rhombohedral GeBi$_{2}$Te$_{4}$ (R-3m), uniaxial strain ∥ [0001]: -1%
functional: r2SCAN+rVV10
energy relative to the unstrained cell: 0.322 meV/atom
uniaxial stress, positive in tension: -0.321 GPa

triclinic GaPOS$_{3}$ (P1), uniaxial strain ∥ [001]: +1.2%
functional: DFT-PBEsol
energy relative to the unstrained cell: 0.275 meV/atom
uniaxial stress, positive in tension: 0.362 GPa